First-principles data

HfAl2O5 in the amorphous state, one triplet O2 molecule, at the transition state in the bottleneck of one simulation cell, centered 1.74 Å from the nearest atom of the unperturbed glass, shortest contact O···Al 1.92 Å by r2SCAN+rVV10 (remark: a learned potential made the glass; bonds of the glass change; the search can miss sites where the gas takes an electron or reacts; for the intact gas, which may also react with the glass; what the saddle joins is unconfirmed; the gas is partly an ion, which semilocal DFT favours; some of the gas's spin passes to the glass; one of the path's saddles is unconfirmed, so the barrier may be too low; a lower path may be missing; the top is approximate, as no saddle converged) → q_Bader(molecule) -0.68 e, guest-to-free-molecule spin moment ratio 0.59, molecular bond length d 1.305 Å, maximum atomic displacement of the glass 0.78 Å, energy cost of deforming the glass 3.10 eV
amorphous HfO2, one triplet O2 molecule, at one cell's bottleneck, in a ring of 4 Hf and 4 O atoms, centred 1.77 Å from the nearest atom of the undisturbed glass, closest contact O to O 2.09 Å, at the transition state by r2SCAN+rVV10 (remark: a learned potential made the glass; the search can miss sites where the gas takes an electron or reacts; for the intact gas, which may also react with the glass; the gas is partly an ion, which semilocal DFT favours; some of the gas's spin passes to the glass; a lower path may be missing) → q_Bader(molecule) -0.73 e, guest-to-free-molecule spin moment ratio 0.57, molecular bond length d 1.370 Å, maximum atomic displacement of the glass 0.80 Å, energy cost of deforming the glass 2.39 eV
GeS2 in the amorphous state, one N2 molecule, solute at rest in its lowest-energy site in one amorphous cell, centred 3.79 Å from the nearest atom of the solute-free host, minimum solute–host separation r(N–S) = 3.41 Å by r2SCAN+rVV10 (remark: a learned potential made the glass) → q_Bader(molecule) -0.03 e, molecular bond length d 1.113 Å, maximum atomic displacement of the glass 0.05 Å, energy cost of deforming the glass 0.00 eV
amorphous Y2Si2O7, one triplet O2 molecule, at one cell's lowest site, centred 2.42 Å from the nearest atom of the undisturbed glass, closest contact O to O 2.53 Å, at rest by r2SCAN+rVV10 (remark: a learned potential made the glass; the search can miss sites where the gas takes an electron or reacts) → q_Bader(molecule) -0.10 e, guest-to-free-molecule spin moment ratio 0.95, molecular bond length d 1.229 Å, maximum atomic displacement of the glass 0.24 Å, energy cost of deforming the glass 0.14 eV